* β-FeB (Pnma): PBEsol+DMFT largest screened d-shell local moment in the paramagnetic phase 0.915 μB, max. instantaneous d moment 1.911 μB, quasiparticle mass renormalization 2.311
* cubic SnCuRhTi (F4̄3m): PBEsol+DMFT largest screened d-shell local moment in the paramagnetic phase 0.093 μB, max. instantaneous d moment 1.614 μB, quasiparticle mass renormalization 1.151
* YCoSi (P4/nmm): PBEsol+DMFT largest screened d-shell local moment in the paramagnetic phase 0.208 μB, max. instantaneous d moment 1.395 μB, quasiparticle mass renormalization 1.147
* tetragonal AuRhTi₄ (P4/mmm): PBEsol+DMFT largest screened d-shell local moment in the paramagnetic phase 0.094 μB, max. instantaneous d moment 1.661 μB, quasiparticle mass renormalization 1.154
* D022 VPd3 (I4/mmm), +1% biaxial strain in the (001) plane: PBEsol+DMFT largest screened d-shell local moment in the paramagnetic phase 1.145 μB, max. instantaneous d moment 2.242 μB, quasiparticle mass renormalization 1.874
* BaSr2Mn2O8 (R3m): PBEsol+DMFT largest screened d-shell local moment in the paramagnetic phase 1.815 μB, max. instantaneous d moment 2.299 μB
* Cs2RuBrCl5 (I4mm): PBEsol+DMFT largest screened d-shell local moment in the paramagnetic phase 1.759 μB, max. instantaneous d moment 2.138 μB
* TaRuFe4 (F-43m): PBEsol+DMFT largest screened d-shell local moment in the paramagnetic phase 0.948 μB, max. instantaneous d moment 1.990 μB, quasiparticle mass renormalization 2.242
* tetragonal AuNbTa (P4/nmm), on the lattice of TaNbPd: PBEsol+DMFT largest screened d-shell local moment in the paramagnetic phase 0.093 μB, max. instantaneous d moment 1.713 μB, quasiparticle mass renormalization 1.031
* SmNi2P2 (Fmmm), +1% biaxial strain in the (001) plane: PBEsol+DMFT largest screened d-shell local moment in the paramagnetic phase 0.043 μB, max. instantaneous d moment 0.972 μB, quasiparticle mass renormalization 1.155
* Ni2PtAg3Bi6 (R-3), +0.5% biaxial strain in the (0001) plane: PBEsol+DMFT largest screened d-shell local moment in the paramagnetic phase 0.055 μB, max. instantaneous d moment 0.958 μB, quasiparticle mass renormalization 1.107
* orthorhombic Mn₃Si₂Al (Cmmm), on the lattice of Mn3Ga2Al: PBEsol+DMFT largest screened d-shell local moment in the paramagnetic phase 2.506 μB, max. instantaneous d moment 2.930 μB
* PtNi4 (I4/m): PBEsol+DMFT largest screened d-shell local moment in the paramagnetic phase 0.328 μB, max. instantaneous d moment 1.052 μB, quasiparticle mass renormalization 2.060
* trigonal MnSb₂O₆ (P3̄1m): PBEsol+DMFT largest screened d-shell local moment in the paramagnetic phase 4.876 μB, max. instantaneous d moment 4.888 μB
* cubic Ir₃Nb (Pm3̄m): PBEsol+DMFT largest screened d-shell local moment in the paramagnetic phase 0.029 μB, max. instantaneous d moment 1.690 μB, quasiparticle mass renormalization 1.011
* tetragonal IrRu₂Si₃ (P4/mmm): PBEsol+DMFT largest screened d-shell local moment in the paramagnetic phase 0.090 μB, max. instantaneous d moment 1.407 μB, quasiparticle mass renormalization 1.047
* orthorhombic Ir₂WNb (Pmmm): PBEsol+DMFT largest screened d-shell local moment in the paramagnetic phase 0.077 μB, max. instantaneous d moment 1.701 μB, quasiparticle mass renormalization 1.026
* B2 AlCo (Pm3̄m): PBEsol+DMFT largest screened d-shell local moment in the paramagnetic phase 0.153 μB, max. instantaneous d moment 1.313 μB, quasiparticle mass renormalization 1.377
* Co2PdSi2 (P4/mbm): PBEsol+DMFT largest screened d-shell local moment in the paramagnetic phase 0.115 μB, max. instantaneous d moment 1.326 μB, quasiparticle mass renormalization 1.285
* Heusler NbCo2Al (Fm-3m), +4.5% shear strain between [001] and [110]: PBEsol+DMFT largest screened d-shell local moment in the paramagnetic phase 0.559 μB, max. instantaneous d moment 1.708 μB, quasiparticle mass renormalization 2.038
* CoNi4 (Immm): PBEsol+DMFT largest screened d-shell local moment in the paramagnetic phase 1.226 μB, max. instantaneous d moment 1.744 μB, quasiparticle mass renormalization 2.522
* rhombohedral RuZrSi₂ (R3̄m): PBEsol+DMFT largest screened d-shell local moment in the paramagnetic phase 0.073 μB, max. instantaneous d moment 1.403 μB, quasiparticle mass renormalization 1.052
* trigonal NiSn₂F₆ (P3̄): PBEsol+DMFT largest screened d-shell local moment in the paramagnetic phase 1.936 μB, max. instantaneous d moment 1.953 μB
* D03 Fe₃Ge, -1.2% uniaxial strain along [111]: PBEsol+DMFT largest screened d-shell local moment in the paramagnetic phase 2.404 μB, max. instantaneous d moment 2.646 μB